Simulation summary

Crystal; Space group; Theory; Remark; Enthalpy of formation [eV per atom]
Mg2 O12 Pb1 S3; P6₃/m; LAK; doubtful: it includes the strain energy of another functional's geometry; -2.1